With transition-state theory on r2SCAN+rVV10, we obtain for one Kr atom in amorphous Al2SiO5 (at one cell's bottleneck, in a ring of 5 Al, 1 Si and 6 O atoms, centred 1.09 Å from the nearest atom of the undisturbed glass, closest contact Kr to Al 2.42 Å) (remark: not checked against measurements; a learned potential made the glass; bonds of the glass change; uncertain by an order of magnitude or more; a real film may be far more permeable) a log10 of the permeability in mol/(m s Pa) (that cell's, dilute gas, 25 °C) of -104.8, a log10 of the permeability in mol/(m s Pa) (that cell's, dilute gas, 200 °C) of -71.5, a log10 of the permeability in mol/(m s Pa) (that cell's, dilute gas, 400 °C) of -54.6 and a log10 of the permeability in mol/(m s Pa) (that cell's, dilute gas, 900 °C) of -37.5.
With transition-state theory on PBE0-D3(BJ) on r2SCAN+rVV10 geometries, we obtain for one NO molecule in Si27C18O45H54 model of porous organosilicate glass (SiCOH) with two methyls for every three silicon atoms (remark: not checked against measurements; the glass is a bond-switching model; the search can miss sites where the gas takes an electron or reacts; uncertain by an order of magnitude or more; a real film may be far more permeable; in some cells the top is approximate, as no saddle converged, or a lower path may be missing) a log10 of the permeability in mol/(m s Pa) (dilute gas, 25 °C, median over 5 cells) of -11.4, a log10 of the permeability in mol/(m s Pa) (dilute gas, 200 °C, median over 5 cells) of -11.9 and a log10 of the permeability in mol/(m s Pa) (dilute gas, 400 °C, median over 5 cells) of -12.1.
With transition-state theory on r2SCAN+rVV10, we obtain for one Xe atom in F-doped silicon oxide (SiOF) with 7 at.% F (amorphous Si36F8O68 model) (at one cell's bottleneck, in a ring of 10 Si and 10 O atoms, centred 1.55 Å from the nearest atom of the undisturbed glass, closest contact Xe to F 2.80 Å) (remark: not checked against measurements; the glass is a bond-switching model; uncertain by an order of magnitude or more; a real film may be far more permeable) a log10 of the permeability in mol/(m s Pa) (that cell's, dilute gas, 25 °C) of -50.6, a log10 of the permeability in mol/(m s Pa) (that cell's, dilute gas, 200 °C) of -37.3, a log10 of the permeability in mol/(m s Pa) (that cell's, dilute gas, 400 °C) of -30.5 and a log10 of the permeability in mol/(m s Pa) (that cell's, dilute gas, 900 °C) of -23.6.
Calculations on one He atom in amorphous phase of La2Si2O7 (at one cell's bottleneck, in a ring of 2 La, 2 Si and 4 O atoms, centred 1.91 Å from the nearest atom of the undisturbed glass, closest contact He to O 2.24 Å) with transition-state theory on r2SCAN+rVV10 (remark: not checked against measurements; a learned potential made the glass; uncertain by an order of magnitude or more; a real film may be far more permeable) yield a log10 of the permeability in mol/(m s Pa) (that cell's, dilute gas, 25 °C) of -30.1, a log10 of the permeability in mol/(m s Pa) (that cell's, dilute gas, 200 °C) of -23.8, a log10 of the permeability in mol/(m s Pa) (that cell's, dilute gas, 400 °C) of -20.6 and a log10 of the permeability in mol/(m s Pa) (that cell's, dilute gas, 900 °C) of -17.3.
Calculations on one Ar atom in amorphous phase of WO3 with transition-state theory on rev-vdW-DF2 on r2SCAN+rVV10 geometries (remark: not checked against measurements; a learned potential made the glass; its cells are open ones, with large voids; uncertain by an order of magnitude or more; a real film may be far more permeable; in some cells one of the path's saddles is unconfirmed, so the barrier may be too low, or a lower path may be missing, or the top is approximate, as no saddle converged) yield a log10 of the permeability in mol/(m s Pa) (dilute gas, 200 °C, median over 3 cells) of -12.7 and a log10 of the permeability in mol/(m s Pa) (dilute gas, 400 °C, median over 3 cells) of -12.8.
Calculations on one NH3 molecule in amorphous GeSe2 with transition-state theory on r2SCAN+rVV10 (remark: not checked against measurements; a learned potential made the glass; may hold only below about 10^2 Pa; uncertain by an order of magnitude or more; a real film may be far more permeable; in some cells a lower path may be missing, or the top is approximate, as no saddle converged, or one of the path's saddles is unconfirmed, so the barrier may be too low) yield a log10 of the permeability in mol/(m s Pa) (dilute gas, 25 °C, median over 5 cells) of -20.3.
Calculations on one NH3 molecule in amorphous phase of TiSi2O6 with transition-state theory on r2SCAN+rVV10 (remark: not checked against measurements; a learned potential made the glass; may hold only below about 10^-7 Pa; uncertain by an order of magnitude or more; a real film may be far more permeable; in some cells one of the path's saddles is unconfirmed, so the barrier may be too low, or a lower path may be missing, or counted from a lower form of the glass) yield a log10 of the permeability in mol/(m s Pa) (dilute gas, 25 °C, median over 5 cells) of -22.9.
With transition-state theory on r2SCAN+rVV10, we obtain for one Ar atom in amorphous phase of CaMgSi2O6 (at one cell's bottleneck, in a ring of 1 Ca, 2 Mg, 3 Si and 6 O atoms, centred 1.53 Å from the nearest atom of the undisturbed glass, closest contact Ar to O 2.50 Å) (remark: not checked against measurements; a learned potential made the glass; bonds of the glass change; uncertain by an order of magnitude or more; a real film may be far more permeable) a log10 of the permeability in mol/(m s Pa) (that cell's, dilute gas, 25 °C) of -71.9, a log10 of the permeability in mol/(m s Pa) (that cell's, dilute gas, 200 °C) of -50.6, a log10 of the permeability in mol/(m s Pa) (that cell's, dilute gas, 400 °C) of -39.8 and a log10 of the permeability in mol/(m s Pa) (that cell's, dilute gas, 900 °C) of -28.9.